Computed values

With optB86b-vdW, we obtain for a (111)-oriented surface of cubic RhCa2 (Fm-3m, cubic) (11.8 Å film) (remark: doubtful: it includes the strain energy of another functional's geometry) an E_surf of 0.69 J/m².
Calculations on a (100)-oriented surface of tetragonal BiMgBaH (P4/nmm, tetragonal) (9.4 Å film) with MS-B86bl (remark: doubtful: it includes the strain energy of another functional's geometry) yield an E_surf of 0.53 J/m².
Calculations on a (101)-oriented surface of tetragonal Ni3Fe2Mn (P4/mmm, tetragonal) (4.8 Å film) with PET-OMat-S (machine-learned potential) yield an E_surf of 2.35 J/m².
Calculations on a (010)-oriented surface of monoclinic Sn2Au3Pd4 (C2/m, monoclinic) (8.3 Å film) with r²SCAN+D3(BJ) (remark: doubtful: it includes the strain energy of another functional's geometry) yield an E_surf of 1.51 J/m².
With SCAN+rVV10, we obtain for a (001)-oriented surface of orthorhombic MgB4 (Pnma, orthorhombic) (14.8 Å film) (remark: doubtful: it includes the strain energy of another functional's geometry) an E_surf of 2.56 J/m².
Calculations on a (10-10)-oriented surface of rhombohedral CuCs5As2 (R-3m, rhombohedral) (5.3 Å film) with DFT-HSE06 (remark: doubtful: it includes the strain energy of another functional's geometry) yield an E_surf of 0.18 J/m².
With r²SCAN+D3(BJ)-ATM+SOC, we obtain for a (100)-oriented surface of orthorhombic Ti2HfN2 (Immm, orthorhombic) (9.3 Å film) (remark: doubtful: it includes the strain energy of another functional's geometry) an E_surf of 3.23 J/m².
Calculations on a (110)-oriented surface of tetragonal PbCa (P4/mmm, tetragonal) (12.6 Å film) with DFT-HSE06 (remark: doubtful: it includes the strain energy of another functional's geometry) yield an E_surf of 0.52 J/m².
Calculations on a (010)-oriented surface of monoclinic Si5CGe4 (Cm, monoclinic) (7.5 Å film) with DFT-PBEsol yield an E_surf of 1.14 J/m².
Calculations on a (11-20)-oriented surface of rhombohedral ZrScN2 (R-3m, rhombohedral) (4.8 Å film) with DFT-r2SCAN yield an E_surf of 3.13 J/m².
With PET-OMAD-S (machine-learned potential), we obtain for a (100)-oriented surface of monoclinic IrCaB (C2/m, monoclinic) (10.4 Å film) (remark: doubtful) an E_surf of 1.82 J/m².
With HISS, we obtain for a (100)-oriented surface of tetragonal Ac2MgO4 (I4/mmm, tetragonal) (5.9 Å film) (remark: doubtful: it includes the strain energy of another functional's geometry) an E_surf of 1.40 J/m².
With MACE-MPA-0 (machine-learned potential), we obtain for a (101)-oriented surface of tetragonal ordered CoIn0.2Al0.8 (P4/mmm, tetragonal) (11.1 Å film) an E_surf of 2.27 J/m².
With DFT-HSE06, we obtain for a (311)-oriented surface of Pt (4.7 Å film) (remark: doubtful: it includes the strain energy of another functional's geometry) an E_surf of 1.83 J/m². As measured, Pt (Fm-3m) has a mean surface energy of 2.28 J/m² (solid at melting point).
Calculations on a (001)-oriented surface of tetragonal Rh4Ir5 (I4/mmm, tetragonal) (7.6 Å film) with DFT-PBEsol yield an E_surf of 3.18 J/m².
Calculations on the (001) surface of CeO (Fm-3m) (7.4 Å film) with MACE-MPA-0 (machine-learned potential) yield an E_surf of 0.93 J/m².